| Crystal | Space group | Case | Method | Result | experiment |
|---|---|---|---|---|---|
| Cd<sub>3</sub>ZnS<sub>4</sub> | P3m1 | P at the S position (site 1 of 4), 6.25% P-doped, at a (0001) biaxial strain of -2.4% (ordered structure's axes) | LDA | lattice constant a 3.874 Å; lattice constant c 13.54 Å; mean distance from the doped site to its 4 nearest neighbours 2.401 Å; change in volume per atom 0.359 % | - |
| GeSi<sub>5</sub>N<sub>8</sub> | I-4 | Hf at the Si position (site 1 of 2), 1 out of 10 | GGA-PBEsol | lattice constant a 6.581 Å; lattice constant c 6.644 Å; mean distance from the doped site to its 4 nearest neighbours 2.014 Å; change in volume per atom 4.012 % | - |
| InYAl<sub>2</sub>N<sub>4</sub> | P-42m | - | GGA-PBEsol | lattice constant a 4.676 Å; lattice constant c 4.863 Å | - |
| Na6O2BrCl | Fm-3m | I substituting for Br, 1 in 4 | r²SCAN | lattice constant a 9.025 Å; mean distance from the doped site to its 12 nearest neighbours 3.234 Å; change in volume per atom 1.129 % | - |
| RuNiSi<sub>4</sub> | P4/mmm | - | GGA-PBE | lattice constant a 3.872 Å; lattice constant c 5.704 Å | - |
| Hf<sub>2</sub>N<sub>2</sub>S | P6<sub>3</sub>/mmc | O at the N position, 1 out of 12 | GGA-PBE | lattice constant a 3.596 Å; lattice constant c 12.77 Å; mean distance from the doped site to its 4 nearest neighbours 2.175 Å; change in volume per atom 0.058 % | - |
| GeSi<sub>2</sub>N<sub>4</sub> | R3m | - | LDA | lattice constant a 5.551 Å; lattice constant c 13.67 Å | - |
| GaAlSb<sub>2</sub> | P-4m2 | Cd at the Ga position, 25% Cd-doped | GGA-PBE | lattice constant a 4.430 Å; lattice constant c 6.257 Å; mean distance from the doped site to its 4 nearest neighbours 2.775 Å; change in volume per atom 1.881 % | - |
| TiP-type ZrAs | - | Sn at the As position (site 2 of 2), 1 out of 16 | GGA-PBE | lattice constant a 3.850 Å; lattice constant c 13.01 Å; mean distance from the doped site to its 6 nearest neighbours 2.919 Å; change in volume per atom 1.242 % | - |
| SnGe15 | P3m1 | Sb substituting for Ge (site 5 of 15), 1 in 45 | r²SCAN | lattice constant a 4.066 Å; lattice constant c 26.72 Å; mean distance from the doped site to its 4 nearest neighbours 2.659 Å; change in volume per atom 1.431 % | - |
| RuIr | - | (0001) film, about 9 Å thick ({0001} on the underlying hexagonal axes) | GGA-PBEsol | lattice constant a 2.710 Å; mean distance to the nearest neighbour 2.615 Å; height between the outermost atoms 6.312 Å | - |
| TiNb<sub>3</sub>C<sub>2</sub>N<sub>2</sub> | P3m1 | Hf at the Nb position (site 5 of 6), 5.56% Hf-doped | r²SCAN | lattice constant a 3.003 Å; lattice constant c 22.60 Å; mean distance from the doped site to its 6 nearest neighbours 2.285 Å; change in volume per atom 0.419 % | - |
| CoNiSi<sub>4</sub> | P4/mmm | - | GGA-PBEsol | lattice constant a 3.775 Å; lattice constant c 5.324 Å; density 5.033 g/cm³; mean distance to the nearest neighbour 2.301 Å; shortest distance between two atoms 2.297 Å | - |
| rhombohedral Bi<sub>2</sub>Se<sub>3</sub> | R-3m | As at the Se position (3-fold site), 16.7% As-doped | PBE+D3(BJ) | lattice constant a 4.110 Å; lattice constant c 28.12 Å; mean distance from the doped site to its 3 nearest neighbours 2.797 Å; change in volume per atom -2.426 % | - |
| Sn<sub>3</sub>S<sub>5</sub>Se | P3m1 | Cl at the S position (site 3 of 5), 5% Cl-doped | PBE+D3(BJ) | lattice constant a 3.707 Å; lattice constant c 17.59 Å; mean distance from the doped site to its 3 nearest neighbours 2.762 Å; change in volume per atom 1.053 % | - |
| In<sub>2</sub>AlN<sub>3</sub> | P3m1 | Ge at the N position (next to 4 In), 16.7% Ge-doped | r²SCAN | lattice constant a 3.340 Å; lattice constant c 9.468 Å; mean distance from the doped site to its 4 nearest neighbours 2.890 Å; change in volume per atom 10.15 % | - |
| cubic SrTiO<sub>3</sub> | Pm-3m | Ag at the Sr position, 1 out of 8 | GGA-PBEsol | lattice constant a 3.892 Å; mean distance from the doped site to its 12 nearest neighbours 2.798 Å; change in volume per atom -0.330 % | - |
| MnS | Cmc2<sub>1</sub> | Se at the S position, 1 out of 16 | GGA-PBE | lattice constant a 3.915 Å; lattice constant b 6.654 Å; lattice constant c 6.420 Å; mean distance from the doped site to its 4 nearest neighbours 2.506 Å; change in volume per atom 1.034 % | - |
| MgCdTe2 | R3m | under +0.75% of biaxial strain in the (0001) plane ({111} on the underlying cubic axes) | GGA-PBEsol | lattice constant a 4.613 Å; lattice constant c 22.21 Å | - |
| Al<sub>2</sub>PAs | R3m | Ge at the As position, biaxially strained by +1.2% in the (0001) plane ({111} in cubic notation), substituted fraction 1/7 | GGA-PBEsol | lattice constant a 3.989 Å; lattice constant c 19.34 Å; mean distance from the doped site to its 4 nearest neighbours 2.456 Å; change in volume per atom 0.637 % | - |
| ZrSnS<sub>4</sub> | P2/m | - | PBE+D3(BJ) | lattice constant a 5.714 Å; lattice constant b 3.639 Å; lattice constant c 6.399 Å; density 4.223 g/cm³; mean distance to the nearest neighbour 2.554 Å; β of the conventional cell 91.98 ° | - |
| SnSSe | P3m1 | Bi at the Se position, -1.2% (0001) epitaxial strain, dopant fraction 1/9 | PBE+D3(BJ) | lattice constant a 3.710 Å; lattice constant c 5.991 Å; mean distance from the doped site to its 3 nearest neighbours 3.023 Å; change in volume per atom 0.582 % | - |
| Hf<sub>3</sub>S<sub>5</sub>Se | - | 2D slab | r²SCAN | lattice constant a 6.337 Å; height between the outermost atoms 3.026 Å | - |
| InGaAs2 | P3m1 | - | GGA-PBE | lattice constant a 4.208 Å; lattice constant c 6.951 Å; density 5.209 g/cm³; mean distance to the nearest neighbour 2.541 Å; shortest distance between two atoms 2.494 Å | - |
| AlBN<sub>2</sub> | Imm2 | - | PBE+D3(BJ) | lattice constant a 2.674 Å; lattice constant b 25.23 Å; lattice constant c 4.554 Å; density 2.845 g/cm³; mean distance to the nearest neighbour 1.629 Å; mean distance from N to its nearest neighbour 1.588 Å | - |
| TiSi | Cmmm | - | GGA-PBEsol | lattice constant a 3.635 Å; lattice constant b 4.110 Å; lattice constant c 3.789 Å; density 4.457 g/cm³; mean distance to the nearest neighbour 2.625 Å; shortest distance between two atoms 2.625 Å | TiSi (orthorhombic, Pnma): density = 4.32 g/cm³ (theoretical density) |
| CdIn6As4Sb3 | P1 | close pair | r²SCAN | lattice constant a 7.696 Å; lattice constant b 11.74 Å; lattice constant c 11.77 Å; shortest distance between the two Cd atoms 4.188 Å | - |
| 3R-WSe2 | R3m | - | PBE+D3(BJ) | lattice constant a 3.285 Å; lattice constant c 19.14 Å; density 9.514 g/cm³; mean distance to the nearest neighbour 2.536 Å; mean distance from Se to its 3 nearest neighbours 2.536 Å | WSe2 (P63/mmc): density = 9.2 g/cm³ |
| CdMg<sub>3</sub>O<sub>4</sub> | P-4m2 | - | r²SCAN | lattice constant a 3.301 Å; lattice constant c 9.442 Å | - |
| AlMo<sub>3</sub>C<sub>2</sub>N<sub>2</sub> | P-3m1 | O at the N position, 25% O-doped | r²SCAN | lattice constant a 2.886 Å; lattice constant c 11.17 Å; mean distance from the doped site to its 6 nearest neighbours 2.206 Å; change in volume per atom 2.146 % | - |
| CoCO3 | R-3c | Cu substituting for Co, 1 in 8 | GGA-PBE | lattice constant a 4.686 Å; lattice constant c 15.05 Å; mean distance from the doped site to its 6 nearest neighbours 2.170 Å; change in volume per atom 0.051 % | - |
| Ge3As4 | P-43m | - | GGA-PBE | lattice constant a 5.524 Å; density 5.100 g/cm³; mean distance to the nearest neighbour 2.508 Å; mean distance from Ge to its 4 nearest neighbours 2.508 Å | - |